{"formula": "Mn2BrF3", "sg": "#164", "xc": "r²SCAN+U+rVV10", "volume per atom [Å³/atom]": 18}